Cs2PdC2(11-20) slab (#164), film thickness 11.5 Å by PBEsol (remark: doubtful: it includes the strain energy of another functional's geometry) -> surface energy 0.3 J/m²
IrCuAl2(1 1 0) slab (#67), film thickness 10.8 Å by r²SCAN+SOC (remark: doubtful: it includes the strain energy of another functional's geometry) -> surface energy 1.8 J/m²
Fe3Co(0 1 0) slab (#71), film thickness 5.9 Å by PBEsol -> surface energy 2.8 J/m²
MnFeP2(0 1 0) slab (#31), film thickness 15.5 Å by r2SCAN (remark: doubtful: it includes the strain energy of another functional's geometry) -> surface energy 2.1 J/m²
InAlP2 (Pmc21), (010) surface, 13.8 Å film by PBEsol -> surface energy 0.7 J/m²
ordered GaP0.2As0.8(11-20) slab (#160), film thickness 4.0 Å by PBE -> surface energy 0.4 J/m²
WZ AlAs(10-10) slab, film thickness 10.4 Å by LAK (remark: doubtful: it includes the strain energy of another functional's geometry) -> surface energy 0.8 J/m²
Li2GeWO6(11-20) slab (#148), film thickness 10.1 Å by revPBE (remark: doubtful: it includes the strain energy of another functional's geometry) -> surface energy 0.7 J/m²
Ta2Nb3CN4(1 1 0) slab (#139), film thickness 8.8 Å by PBE (remark: doubtful: it includes the strain energy of another functional's geometry) -> surface energy 1.1 J/m²
L10 NiCu(1 1 0) slab, film thickness 3.5 Å by EAM (force field) -> surface energy 2.8 J/m²
Hg2As3I(0 0 1) slab (#15), film thickness 16.6 Å by PBE -> surface energy 0.4 J/m²
rh-In2O3(0001) slab, film thickness 4.9 Å by CHGNet 0.3.0 (machine-learned potential) -> surface energy 0.8 J/m²